formula, space group, functional, result
CaLaFeO4, "I4mm, tetragonal", r2SCAN+U, DOS effective mass md* of the conduction band 16 m₀; effective density of states in the conduction band at 300 K 1.6e+21 cm⁻³; energy difference from the first conduction band to the next with the same spin 0.00 eV; hole eff. mass 0.92 m₀; mh* (DOS) 4.0 m₀; VB effective density of states at 300 K 2e+20 cm⁻³
SnN2F2, "Cm, monoclinic", r2SCAN+rVV10, DOS effective mass md* of the conduction band 1.5 m₀; effective density of states in the conduction band at 300 K 4.5e+19 cm⁻³; energy separation to the next conduction band 1.10 eV; hole eff. mass 2.3 m₀; mh* (DOS) 7.0 m₀; VB effective density of states at 300 K 4.6e+20 cm⁻³
BaAg2SiTe2Se2, "C2, monoclinic", r2SCAN+rVV10, DOS effective mass md* of the conduction band 0.43 m₀; effective density of states in the conduction band at 300 K 7.1e+18 cm⁻³; energy separation to the next conduction band 1.51 eV; hole eff. mass 0.32 m₀; mh* (DOS) 0.33 m₀; VB effective density of states at 300 K 4.8e+18 cm⁻³
LuBiO3, "R-3, rhombohedral", r2SCAN meta-GGA, DOS effective mass md* of the conduction band 0.92 m₀; effective density of states in the conduction band at 300 K 2.2e+19 cm⁻³; energy separation to the next conduction band 2.04 eV; hole eff. mass 3.5 m₀; mh* (DOS) 4.5 m₀; VB effective density of states at 300 K 2.4e+20 cm⁻³
C6H9N3S3, "P6_3/m, hexagonal", r2SCAN+rVV10, DOS effective mass md* of the conduction band 4.1 m₀; effective density of states in the conduction band at 300 K 2.1e+20 cm⁻³; energy separation to the next conduction band 0.00 eV; hole eff. mass 3.6 m₀; mh* (DOS) 7.5 m₀; VB effective density of states at 300 K 5.2e+20 cm⁻³
LiRuF6, "R-3, rhombohedral", r2SCAN meta-GGA, DOS effective mass md* of the conduction band 15 m₀; effective density of states in the conduction band at 300 K 1.5e+21 cm⁻³; energy difference from the first conduction band to the next with the same spin 0.00 eV; hole eff. mass 6.7 m₀; mh* (DOS) 7.2 m₀; VB effective density of states at 300 K 4.9e+20 cm⁻³
Pb3Cd2O8, "C2/m, monoclinic", r2SCAN meta-GGA, DOS effective mass md* of the conduction band 0.19 m₀; effective density of states in the conduction band at 300 K 2.1e+18 cm⁻³; energy separation to the next conduction band 3.33 eV; hole eff. mass 2.2 m₀; mh* (DOS) 4.2 m₀; VB effective density of states at 300 K 2.2e+20 cm⁻³
CrPHS, "R3m, rhombohedral", r2SCAN+rVV10, DOS effective mass md* of the conduction band 4.6 m₀; effective density of states in the conduction band at 300 K 2.5e+20 cm⁻³; energy separation to the next conduction band 0.75 eV; hole eff. mass 1.4 m₀; mh* (DOS) 3.6 m₀; VB effective density of states at 300 K 1.7e+20 cm⁻³
Na2RuO3, "C2/c, monoclinic", r2SCAN meta-GGA, DOS effective mass md* of the conduction band 21 m₀; effective density of states in the conduction band at 300 K 2.5e+21 cm⁻³; energy difference from the first conduction band to the next with the same spin 0.00 eV; hole eff. mass 9.4 m₀; mh* (DOS) 9.0 m₀; VB effective density of states at 300 K 6.8e+20 cm⁻³
La2Cu2O5, "C2/c, monoclinic", r2SCAN meta-GGA, DOS effective mass md* of the conduction band 8.6 m₀; effective density of states in the conduction band at 300 K 6.3e+20 cm⁻³; energy difference from the first conduction band to the next with the same spin 0.00 eV; hole eff. mass 3.8 m₀; mh* (DOS) 4.9 m₀; VB effective density of states at 300 K 2.7e+20 cm⁻³
Pr3OsI3, "P2_1/m, monoclinic", r2SCAN+rVV10, DOS effective mass md* of the conduction band 2.0 m₀; effective density of states in the conduction band at 300 K 6.9e+19 cm⁻³; energy separation to the next conduction band 0.06 eV; hole eff. mass 0.63 m₀; mh* (DOS) 2.3 m₀; VB effective density of states at 300 K 8.8e+19 cm⁻³
cubic double perovskite Ba2ScOsO6, -, r2SCAN meta-GGA, DOS effective mass md* of the conduction band 1.5 m₀; effective density of states in the conduction band at 300 K 4.7e+19 cm⁻³; energy difference from the first conduction band to the next with the same spin 0.70 eV; hole eff. mass 2.0 m₀; mh* (DOS) 3.2 m₀; VB effective density of states at 300 K 1.4e+20 cm⁻³
ZnFe3(P2O7)2, "P2_1/c, monoclinic", r2SCAN+U, DOS effective mass md* of the conduction band 0.41 m₀; effective density of states in the conduction band at 300 K 6.7e+18 cm⁻³; energy difference from the first conduction band to the next with the same spin 0.12 eV; E_CBM(opposite spin) − E_CBM 0.05 eV; mh* (DOS) 19 m₀; VB effective density of states at 300 K 2.1e+21 cm⁻³
AuSb2F12, P-1, r2SCAN+rVV10, DOS effective mass md* of the conduction band 26 m₀; effective density of states in the conduction band at 300 K 3.4e+21 cm⁻³; energy difference from the first conduction band to the next with the same spin 1.63 eV; mh* (DOS) 22 m₀; VB effective density of states at 300 K 2.6e+21 cm⁻³; energy separation to the next valence band of the same spin 0.20 eV
NaFe3Al6Si6O21(BO3)3F, R3m, r2SCAN+U, DOS effective mass md* of the conduction band 15 m₀; effective density of states in the conduction band at 300 K 1.4e+21 cm⁻³; energy difference from the first conduction band to the next with the same spin 0.08 eV; E_CBM(opposite spin) − E_CBM 0.08 eV; mh* (DOS) 11 m₀; VB effective density of states at 300 K 9.6e+20 cm⁻³
S2Cl2, Fdd2, r2SCAN+rVV10, DOS effective mass md* of the conduction band 5.4 m₀; effective density of states in the conduction band at 300 K 3.2e+20 cm⁻³; energy separation to the next conduction band 0.00 eV; hole eff. mass 6.6 m₀; mh* (DOS) 7.3 m₀; VB effective density of states at 300 K 5e+20 cm⁻³
Ba7Zr(BO3)6, R-3, r2SCAN meta-GGA, DOS effective mass md* of the conduction band 2.8 m₀; effective density of states in the conduction band at 300 K 1.2e+20 cm⁻³; energy separation to the next conduction band 0.03 eV; hole eff. mass 7.3 m₀; mh* (DOS) 14 m₀; VB effective density of states at 300 K 1.3e+21 cm⁻³
Sr2OIF, "Cmme, orthorhombic", r2SCAN+rVV10, DOS effective mass md* of the conduction band 0.50 m₀; effective density of states in the conduction band at 300 K 9e+18 cm⁻³; energy separation to the next conduction band 0.02 eV; hole eff. mass 2.9 m₀; mh* (DOS) 5.4 m₀; VB effective density of states at 300 K 3.2e+20 cm⁻³
RaGaH5, "P2_1, monoclinic", r2SCAN meta-GGA, DOS effective mass md* of the conduction band 2.4 m₀; effective density of states in the conduction band at 300 K 9.6e+19 cm⁻³; energy separation to the next conduction band 0.00 eV; hole eff. mass 1.8 m₀; mh* (DOS) 2.0 m₀; VB effective density of states at 300 K 6.9e+19 cm⁻³
Sr2FeSbO6, "P-1, triclinic", r2SCAN+U, DOS effective mass md* of the conduction band 2.0 m₀; effective density of states in the conduction band at 300 K 7.2e+19 cm⁻³; energy difference from the first conduction band to the next with the same spin 0.11 eV; hole eff. mass 0.97 m₀; mh* (DOS) 2.3 m₀; VB effective density of states at 300 K 8.5e+19 cm⁻³
Li4PdZrO6, "C2, monoclinic", r2SCAN meta-GGA, DOS effective mass md* of the conduction band 4.9 m₀; effective density of states in the conduction band at 300 K 2.7e+20 cm⁻³; energy separation to the next conduction band 0.17 eV; hole eff. mass 4.0 m₀; mh* (DOS) 7.1 m₀; VB effective density of states at 300 K 4.7e+20 cm⁻³
C15H14BrN3O2S, "P-1, triclinic", r2SCAN+rVV10, DOS effective mass md* of the conduction band 5.3 m₀; effective density of states in the conduction band at 300 K 3.1e+20 cm⁻³; energy separation to the next conduction band 0.12 eV; hole eff. mass 8.0 m₀; mh* (DOS) 7.9 m₀; VB effective density of states at 300 K 5.6e+20 cm⁻³
Sm2Mn3Sb4S12, "P-1, triclinic", r2SCAN meta-GGA, DOS effective mass md* of the conduction band 0.86 m₀; effective density of states in the conduction band at 300 K 2e+19 cm⁻³; energy difference from the first conduction band to the next with the same spin 0.07 eV; hole eff. mass 2.1 m₀; mh* (DOS) 2.5 m₀; VB effective density of states at 300 K 1e+20 cm⁻³
UTiO5, "C2/c, monoclinic", r2SCAN meta-GGA, DOS effective mass md* of the conduction band 19 m₀; effective density of states in the conduction band at 300 K 2.1e+21 cm⁻³; energy separation to the next conduction band 0.00 eV; hole eff. mass 1.8 m₀; mh* (DOS) 6.2 m₀; VB effective density of states at 300 K 3.9e+20 cm⁻³
KCoScF6, P312, r2SCAN+U, DOS effective mass md* of the conduction band 31 m₀; effective density of states in the conduction band at 300 K 4.3e+21 cm⁻³; energy difference from the first conduction band to the next with the same spin 0.99 eV; E_CBM(opposite spin) − E_CBM 0.91 eV; mh* (DOS) 39 m₀; VB effective density of states at 300 K 6e+21 cm⁻³
Rb5OBrCl2, Immm, r2SCAN+rVV10, DOS effective mass md* of the conduction band 0.43 m₀; effective density of states in the conduction band at 300 K 7.1e+18 cm⁻³; energy separation to the next conduction band 1.63 eV; hole eff. mass 1.3 m₀; mh* (DOS) 6.7 m₀; VB effective density of states at 300 K 4.4e+20 cm⁻³
elpasolite-type (NH4)2NaFeF6, -, r2SCAN+U, DOS effective mass md* of the conduction band 32 m₀; effective density of states in the conduction band at 300 K 4.6e+21 cm⁻³; energy difference from the first conduction band to the next with the same spin 0.00 eV; hole eff. mass 11 m₀; mh* (DOS) 10 m₀; VB effective density of states at 300 K 8.3e+20 cm⁻³
Rb2Er2HfTe6, "C2/m, monoclinic", r2SCAN+rVV10, DOS effective mass md* of the conduction band 1.2 m₀; effective density of states in the conduction band at 300 K 3.2e+19 cm⁻³; energy separation to the next conduction band 0.22 eV; hole eff. mass 0.44 m₀; mh* (DOS) 1.0 m₀; VB effective density of states at 300 K 2.7e+19 cm⁻³
Rb8Sb2Se, Immm, r2SCAN+rVV10, DOS effective mass md* of the conduction band 0.20 m₀; effective density of states in the conduction band at 300 K 2.3e+18 cm⁻³; energy separation to the next conduction band 1.05 eV; hole eff. mass 2.6 m₀; mh* (DOS) 3.1 m₀; VB effective density of states at 300 K 1.4e+20 cm⁻³
CaAs2S4, "P1, triclinic", r2SCAN+rVV10, DOS effective mass md* of the conduction band 0.97 m₀; effective density of states in the conduction band at 300 K 2.4e+19 cm⁻³; energy separation to the next conduction band 0.41 eV; hole eff. mass 1.5 m₀; mh* (DOS) 4.5 m₀; VB effective density of states at 300 K 2.4e+20 cm⁻³
C11H13Br2N3Ni, P-1, r2SCAN+rVV10, DOS effective mass md* of the conduction band 20 m₀; effective density of states in the conduction band at 300 K 2.3e+21 cm⁻³; energy difference from the first conduction band to the next with the same spin 0.01 eV; mh* (DOS) 13 m₀; VB effective density of states at 300 K 1.1e+21 cm⁻³; energy separation to the next valence band of the same spin 0.02 eV
Rb2Mg5P4, "Cmcm, orthorhombic", r2SCAN meta-GGA, DOS effective mass md* of the conduction band 0.24 m₀; effective density of states in the conduction band at 300 K 3e+18 cm⁻³; energy separation to the next conduction band 0.29 eV; hole eff. mass 0.86 m₀; mh* (DOS) 3.2 m₀; VB effective density of states at 300 K 1.5e+20 cm⁻³